First-principles data

A surface Si atom (bonded to Cl and 3 Si; 2.1 Å below the surface's top heavy atom; one of 9 alike) of Cl-terminated Si(111) (one Cl per top-layer Si atom) was studied in HSE06 ΔSCF on r2SCAN+rVV10 geometries, where its EB(Si 2p3/2) (E_vac = 0, calibrated to one experimental line) equals 106.00 eV and its XPS chemical shift of Si 2p3/2 from the substrate component equals 0.78 eV.
Within r2SCAN ΔSCF on r2SCAN+rVV10 geometries, a surface Si atom (bonded to 4 O, and to N of the adsorbate; 1.0 Å below the adsorbate-free surface's top heavy atom) beside intact adsorbed HfCp(NMe2)3 on dried amorphous SiO2, with strained, exposed Si and 1.4 free OH per nm² (coverage 0.69 per nm²) (remark: its lab check passed, but had no case like this; one small patch, and a learned potential made the glass; the surface is metastable, as it has a lower form; partly dissociated, with a bond stretched by over 18%) is found to have a Si 2p3/2 binding energy (referenced to the vacuum level of the adsorbate-free surface, calibrated to one measured line) of 108.40 eV, a XPS chemical shift of Si 2p3/2 from the substrate component of -0.41 eV, a Si 2p3/2 BE shift from the substrate line (initial-state part only) of 0.09 eV and a ΔBE_final(Si 2p3/2) vs. substrate peak of -0.50 eV.